Calculations on a 2D sheet of Se4 Sn1 Zr1 with PBE yield a work function of 5.9 eV.
With PBEsol, we obtain for a (110) slab of Mn1 Rh1 (≈8-Å-thick layer) a work function of 4.7 eV.
With PBEsol, we obtain for the (11-20) surface of TiMoN2 (P-6m2) (7.1 Å film) a work function of 4.1 eV.
With r2SCAN, we obtain for the (010) surface of PtNiGe2 (Pmn21) (16.7 Å film) a work function of 4.8 eV.
Calculations on a neutral Sb vacancy in a sheet of SnBiSbS4 (28-atom cell) with PBE+D3(BJ) (remark: doubtful) yield a work function of 5.7 eV.
With vdW-DF-cx, we obtain for a 2D sheet of Mo1 S6 V1 W1 (Cm) (layer number N = 1) a work function of 5.8 eV.
With PBEsol, we obtain for a (100) film of Ag3Sn (about 7 Å thick, with Pd for the outermost Ag) (remark: doubtful) a work function of 4.6 eV.
Calculations on the iron sulfarsenide (001) surface (P21/c) (10.5 Å thick) with rVV10 (remark: doubtful) yield a work function of 4.9 eV.
Calculations on a neutral Te-on-Bi antisite defect (TeBi) in a sheet of Bi1 Sb1 Te3 (20-site supercell) with revPBE+D3(BJ) (remark: doubtful) yield a work function of 4.4 eV.
Calculations on the molybdenum monoarsenide (11-20) surface (P63/mmc) (8.3 Å thick) with LDA yield a work function of 5.0 eV.
Calculations on a (10-10) slab of palladium (about 9 Å thick, with rhodium in place of the outermost palladium) with PBEsol yield a work function of 5.4 eV.
With PBE, we obtain for the niobium arsenide (110) surface (I41md) (4.9 Å thick) a work function of 4.6 eV.
Calculations on the (11-20) surface of CoSe (P63/mmc) (8.9 Å film) with PBEsol yield a work function of 4.8 eV.
Calculations on the (110) surface of IrInBi (F-43m) (6.8 Å film) with LDA yield a work function of 4.6 eV.
With r2SCAN, we obtain for the C1 N1 Ti4 (100) surface (I-4m2) (6.2 Å thick) a work function of 3.5 eV.
Calculations on a (001) slab of Nb1 Si4 W1 (≈12-Å-thick layer) with PBEsol yield a work function of 4.3 eV.